DFT results

ordered HfSi₀.₇₅Ge₀.₂₅ in Pm3̄m, cubic | PET-OMAD-S (machine-learned potential) | bulk modulus: 122 GPa
MgCd2HgTe4 in I-42m, neutral Cd interstitial, 40-atom cell | HSE06 hybrid DFT (remark: doubtful) | computed widest gap near the Fermi level: 1.172 eV | computed gap between filled and empty levels: 0.455 eV
cesium tetrabromothallate(III) in P2₁2₁2₁, orthorhombic, Se at the Br position (site 1 of 4), with 6.25% selenium | DFT-LDA (remark: doubtful) | computed gap between filled and empty levels: 0.000 eV
TaMoS₃Se in R3m, rhombohedral, As at the Se position, 1 out of 4 | rVV10 | density of states within about 0.4 eV of the Fermi level: 0.603 states/eV per atom
Cs₂NaMnH₆ in P3̄m1, trigonal, neutral vacant Mn site, supercell size: 60 atoms | r2SCAN meta-GGA | net spin moment of the cell: 13 μB | largest spin moment on one atom: 2.583 μB
RuFeP₄ in P2/m, monoclinic | HISS | computed smallest direct gap: 2.420 eV | hole mass (harmonic mean over directions): 0.304 m_e
PdAuSb₂(101̄0) slab in P3̄m1, trigonal, 3.7-Å-thick slab | r2SCAN meta-GGA | mean distance to the nearest neighbour: 2.715 Å | distance between the film's outermost nuclei: 1.964 Å | shortest distance between two atoms: 2.689 Å
Ta₃B₄ in Immm, orthorhombic, Sr at the Ta position (7-fold site), 1 out of 15 | SevenNet-0 (machine-learned potential) | substitution energy: 4.0 eV
CuAuBi₂Te₆ in Cm, monoclinic | r2SCAN meta-GGA | volume: 34 Å³ per atom
TaMo₂S₃Se₃ in Cm, monoclinic, neutral native Se interstitial, supercell size: 27 atoms | rVV10 | density of states within about 0.4 eV of the Fermi level: 0.266 states/eV per atom
Co₂PtPdSi₂ in P4mm, tetragonal, neutral vacant Si site (next to 4 Co, 1 Pd and 4 Pt), supercell size: 24 atoms | PBEsol+SOC | density of states within about 0.4 eV of the Fermi level: 0.875 states/eV per atom | net spin moment of the cell: 5.153 μB | largest spin moment on one atom: 1.192 μB | largest orbital moment on one atom, in size: 0.048 μB
CaMn₂NP, (100)-oriented film, approximately 7 Å thick, indexed in the ordered unit cell, with Zn on the outermost Mn sites | HSE06 hybrid DFT (remark: doubtful) | work function: 4.0 eV
wadsleyite (magnesium orthosilicate) | DD-r2SCANH | computed widest gap near the Fermi level: 8.817 eV | computed gap between filled and empty levels: 8.817 eV [measured: Mg2SiO4 (forsterite, Pnma): band gap 8.4 eV (single crystal)]
Sc₅Pd₄Al in P4/mmm, tetragonal | HSE06 hybrid DFT | computed band gap: 0.0 eV
kagome-staircase nickel orthovanadate, Mo at the vanadium position, 1 out of 4 | HISS | computed gap between filled and empty levels: 1.996 eV | net spin moment of the cell: 11 μB | largest spin moment on one atom: 1.753 μB
Ti4CoNiAl5 in Pm | MACE-MPA-0 (machine-learned potential) | volume: 15 Å³ per atom